{"formula": "beta-silicon nitride", "case": "Ta interstitial, charge -2, spin 1/2, about C1 symmetry, nucleus: Ta with 5 N at 2.39 to 2.69 Å and 3 Si at 2.46 to 2.70 Å, part of the defect and with the most spin", "xc": "DD-PBE0 on HSE06 geometries", "remark": "transition-metal guests' couplings missed their lab check; a lower, rearranged state exists; the orbital term is left out, and may be large; the isotropic part lacks core polarization", "¹⁸¹Ta anisotropic hyperfine parameter b (A∥ = a + 2b) [MHz]": -15.3}
{"formula": "diamond cubic silicon", "sg": "Fd-3m, no. 227", "case": "substitutional Ta, charge 0, spin 1/2, about D2d symmetry, nucleus: Ta with 4 Si at 2.51 Å, part of the defect and with the most spin", "xc": "DD-PBE0 on HSE06 geometries", "remark": "transition-metal guests' couplings missed their lab check; the orbital term is left out, and may be large; the isotropic part lacks core polarization", "¹⁸¹Ta anisotropic hyperfine parameter b (A∥ = a + 2b) [MHz]": -40.1}